DFT results

Compound	Functional	Nb-Cl distance (reacting bond in the first reactant) [Å]	Nb-Cl Mayer bond order (reacting bond in the first reactant)	Hirshfeld charge on the Nb in the first reactant [e]
gas-phase insertion reaction of SiCl₂ with NbCl₅ giving Nb(SiCl₃)Cl₄	ωB97X-D3(BJ)	2.30	1.13	0.74